{"compound": "MnTiF6 (manganese hexafluorotitanate)", "space_group": "Fm-3m", "system": "-1.5% biaxial strain in the (111) plane", "method": "r²SCAN", "net magnetic moment μ [μB per atom]": 0.62}
{"compound": "Cd2HgMg2S4Se", "space_group": "C2", "system": "C2 order with 50% unlike pairs", "method": "PET-OMAD-S (machine-learned potential)", "formation enthalpy [eV/atom]": -0.77}
{"compound": "Sn2HgS3", "space_group": "I4/mmm", "method": "HSE06", "density of states N(E) averaged over approximately EF ± 0.2 eV [states/eV per atom]": 0.235}
{"compound": "Ir3RuCu2", "space_group": "P4mm", "method": "SevenNet-l3i5 (machine-learned potential)", "Hill-averaged shear modulus GH [GPa]": 74.31, "Young's modulus (Voigt–Reuss–Hill average) [GPa]": 196.7, "elastic modulus C11 [GPa]": 318.9, "elastic modulus C12 [GPa]": 122.0, "elastic modulus C13 [GPa]": 157.3, "elastic modulus C33 [GPa]": 198.1}
{"compound": "chalcopyrite-type CuPN2", "system": "-2.4% uniaxial strain along [001], other dimensions held", "method": "HSE06", "computed direct band gap [eV]": 3.730, "median energy of optical excitations [eV]": 10.30, "energy relative to the unstrained structure [meV atom⁻¹]": 6.491, "uniaxial stress (tension positive) [GPa]": -8.592}
{"compound": "C4Cl6", "space_group": "C2/m", "method": "LDA", "remark": "doubtful: it relaxed to a cell whose proportions differ from the given one's by over 8%", "electron effective mass m* [m_e]": 1.24}
{"compound": "FeTaTe3", "space_group": "P21/m", "system": "spins ferromagnetic", "method": "r²SCAN+D3(BJ)", "net magnetic moment μ [μB per atom]": 0.43}
{"compound": "K2AgAuS2", "space_group": "C2/m", "method": "LDA", "bulk modulus K [GPa]": 27}
{"compound": "LaCdAg3Si2", "space_group": "Amm2", "system": "on the lattice of LaCuAg3Si2", "method": "PBEsol", "mean nearest-neighbour distance [angstrom]": 2.547, "⟨d⟩ from the Cd site to its 2 NNs [angstrom]": 2.588}
{"compound": "Ta3CoNi2Si3", "space_group": "P3m1", "method": "r²SCAN", "remark": "doubtful: the average over energy may be far from the value at the Fermi level itself, and can even change the other way", "density of states N(E) averaged over approximately EF ± 0.2 eV [states/eV per atom]": 0.428}
{"compound": "Ga3Al2As5", "space_group": "I-4m2", "system": "+3% uniaxial strain along [100], other dimensions held", "method": "HSE06", "remark": "doubtful: the k-mesh, or the interpolation on it, may be too coarse", "computed VBM–CBM gap [eV]": 1.55, "lab value": "Al0.40Ga0.60As (alloy, F-43m): band gap 1.92 eV (film, 296 K, band-edge photoluminescence peak energy, composition by AES)"}
{"compound": "Ni3Ag", "space_group": "Pmm2", "method": "LDA", "density of states N(E) averaged over approximately EF ± 0.2 eV [states/eV per atom]": 1.625, "average Fermi velocity [10⁵ m/s]": 1.663, "spin polarization ratio near the Fermi energy [%]": -74.02, "largest local spin magnetic moment μ_spin [Bohr magnetons]": 0.525}
{"compound": "NbMo3Se7Te", "space_group": "P3m1", "method": "LDA", "density of states N(E) averaged over approximately EF ± 0.4 eV [states/eV per atom]": 0.267}
{"compound": "AlB3N2As2", "space_group": "P-6m2", "method": "LDA", "average volume per atom [A^3/atom]": 14.1}
{"compound": "C20H14N2", "space_group": "P-1", "system": "at 3 GPa", "method": "r²SCAN+D3(BJ)-ATM", "computed VBM–CBM gap [eV]": 2.00}
{"compound": "AgCo4MnSe8", "space_group": "F-43m", "method": "r²SCAN", "density of states N(E) averaged over approximately EF ± 0.4 eV [states/eV per atom]": 0.313, "spin polarization ratio near the Fermi energy [%]": 35.33, "largest local spin magnetic moment μ_spin [Bohr magnetons]": 4.068}